## Ga2TaBiO8 (space group Cmmm)
DFT (r2SCAN) results
harmonic mean of the directional hole effective masses: 1.625 m0